Simulation summary

Crystal	Method	Nearest-neighbor Hf distance at the saddle point of the minimum-barrier hop [Å]	zTS − z_top(clean) for the lowest-barrier hop [Å]	Absolute Hirshfeld spin moment of the adatom at the saddle point of the easiest hop [μB]
single nitrogen atom on the (0001) face of hafnium	DFT-PBEsol	2.00	0.60	0.00